We ran DFT-PBE on Na2HF [P4/mmm] and found that its atomic volume is 13.6 Å^3/atom.

When TiNb2N3 [P-6m2, hexagonal] is calculated with DFT-r2SCAN, the atomic volume is 10.5 Å^3/atom.